Computed values

We ran PBEsol ΔSCF on r2SCAN+rVV10 geometries on a surface Rh atom (bonded to 9 Rh, and to O of the adsorbate; 0.1 Å above the adsorbate-free surface's top heavy atom) beside intact adsorbed MeOH on pristine Rh(111) (coverage 1.01 per nm²) and found that its Rh 3d5/2 BE (vs. EF, one-point calibration to experiment) is 307.03 eV and its Rh 3d5/2 BE shift from the substrate signal is -0.19 eV.